DFT results

Formula, Symmetry, Case, Functional, Remark, Result
orthorhombic V3SiC, Cmcm, -, r²SCAN, -, 1D u_rms(V) at 298 K 0.059 angstrom; 1D u_rms(Si) at 298 K 0.061 angstrom; 1D u_rms(C) at 298 K 0.061 angstrom
orthorhombic SrCuScS3, Cmcm, electron carriers, r²SCAN+SOC, "The undoped crystal's own electrons and holes change the coefficient by 10 μV/K or more up to 10¹⁸ per cm³ at 900 K, and the second set's often at heavier doping and lower temperature too. Those values hang on the gap, and on giving electrons and holes the same relaxation time. r2SCAN usually makes a gap too narrow. HSE06 gives these bands a gap of 1.88 eV", thermopower at 900 K for a doping level of 1e+18 cm⁻³ -622 μV/K; thermopower at 900 K for a doping level of 1e+19 cm⁻³ -437 μV/K; thermopower at 900 K for a doping level of 1e+20 cm⁻³ -246 μV/K; thermopower at 900 K for a doping level of 1e+21 cm⁻³ -96 μV/K
hexagonal WMoTeSe3, P-6m2, at a temperature of 600 K, r²SCAN+rVV10, -, median group velocity of heat-carrying phonons along the direction of lowest thermal conductivity 1.3 km s⁻¹; median heat-carrier lifetime in the least thermally conductive direction 73 ps
monoclinic ordered In0.5Al0.5Se, C2/c, p-type conduction, HSE06+SOC, -, thermopower at 900 K for a doping level of 1e+18 cm⁻³ 88 μV/K; thermopower at 900 K for a doping level of 1e+19 cm⁻³ 376 μV/K; thermopower at 900 K for a doping level of 1e+20 cm⁻³ 214 μV/K; thermopower at 900 K for a doping level of 1e+21 cm⁻³ 83 μV/K